Simulation summary

* Ca₂Pd₂Pt₂As₃ (I4̄m2): DFT-r2SCAN closest Pt–As contact distance 2.39 Å, closest Pd–As contact distance 2.56 Å, closest Ca–As contact distance 3.18 Å